crystal & symmetry & case & theory & remark & result \\
\hline
zinc-blende GaAs & F-43m, cubic & pair made of an O-on-As substitution and an interstitial H atom ($\mathrm{O_{As}}$–$\mathrm{H_{i}}$), in its lowest form at each charge & r2SCAN & - & relaxation volume (charge +2, Fermi level at the valence band top) 9.9 Å³; relaxation volume (charge +2, Fermi level at the conduction band bottom) 45.4 Å³; slope of the formation energy with tensile biaxial strain in the (001) plane (charge +2, Fermi level at the valence band top, minimum over orientations) -78 meV/%; slope of the formation energy with tensile biaxial strain in the (001) plane (charge +2, Fermi level at the valence band top, maximum over orientations) 3 meV/%; slope of the formation energy with tensile strain under uniaxial stress along [110] (charge +2, Fermi level at the valence band top, minimum over orientations) -41 meV/%; slope of the formation energy with tensile strain under uniaxial stress along [110] (charge +2, Fermi level at the valence band top, maximum over orientations) 38 meV/% \\
the reaction TaNBr* → TaBr* + N* on N-terminated ε-TaN(10-11) & - & - & r2SCAN+rVV10//rev-vdW-DF2 & the same calculation in rev-vdW-DF2 missed its lab check; the saddle has no imaginary mode on a rigid slab & activation barrier from the adsorbed reactant 1.51 eV \\